Calculated properties

Ba3SiCl2 [Immm], (100) surface, 9.4 Å film / r2SCAN / mean nearest-neighbor separation 3.102 Å / vertical distance between the film's topmost and bottommost nuclei 7.222 Å / shortest interatomic distance d_min 3.047 Å
RbAgGaF6 [C2], (100) surface, 8.6 Å film / PBEsol / mean nearest-neighbor separation 1.986 Å / vertical distance between the film's topmost and bottommost nuclei 7.614 Å / shortest interatomic distance d_min 1.786 Å
orthorhombic SrCa2Ir(0 0 1) surface [Cmcm, #63], 13.8 Å film / r2SCAN / mean nearest-neighbor separation 2.968 Å / vertical distance between the film's topmost and bottommost nuclei 12.72 Å / shortest interatomic distance d_min 2.873 Å
tetragonal Ni3Cu(1 1 0) surface [P4/mmm, #123], 7.0 Å film / r2SCAN / mean nearest-neighbor separation 2.414 Å / vertical distance between the film's topmost and bottommost nuclei 5.295 Å / shortest interatomic distance d_min 2.379 Å
Pt8Ag [P-31m], (10-10) surface, 8.3 Å film / r2SCAN / mean nearest-neighbor separation 2.683 Å / vertical distance between the film's topmost and bottommost nuclei 6.851 Å / shortest interatomic distance d_min 2.655 Å
cubic ScPdNiGa(1 1 0) surface [F-43m, #216], 8.7 Å film / r2SCAN / mean nearest-neighbor separation 2.561 Å / vertical distance between the film's topmost and bottommost nuclei 6.761 Å / shortest interatomic distance d_min 2.485 Å
cubic Ti3Ir(1 1 0) surface [Fm-3m, #225], 8.8 Å film / r2SCAN / mean nearest-neighbor separation 2.615 Å / vertical distance between the film's topmost and bottommost nuclei 6.948 Å / shortest interatomic distance d_min 2.523 Å
Y2ScIn3Se6 [C2/m], (010) surface, 12.0 Å film / HSE06 / mean nearest-neighbor separation 2.846 Å / vertical distance between the film's topmost and bottommost nuclei 10.15 Å / shortest interatomic distance d_min 2.698 Å
orthorhombic Ag2Cu7Al3(0 1 0) surface [Imm2, #44], 16.6 Å film / r2SCAN / mean nearest-neighbor separation 2.556 Å / vertical distance between the film's topmost and bottommost nuclei 15.12 Å / shortest interatomic distance d_min 2.510 Å
orthorhombic Ta2Ge(1 0 0) surface [Pnma, #62], 6.8 Å film / r2SCAN / mean nearest-neighbor separation 2.594 Å / vertical distance between the film's topmost and bottommost nuclei 5.406 Å / shortest interatomic distance d_min 2.530 Å
tetragonal AgBiF4(1 1 0) surface [I41md, #109], 10.8 Å film / PBEsol / mean nearest-neighbor separation 2.203 Å / vertical distance between the film's topmost and bottommost nuclei 9.435 Å / shortest interatomic distance d_min 2.122 Å
hexagonal Ti4C2GeSn(11-20) surface [P-6m2, #187], 4.7 Å film / r2SCAN / mean nearest-neighbor separation 2.206 Å / vertical distance between the film's topmost and bottommost nuclei 3.151 Å / shortest interatomic distance d_min 1.987 Å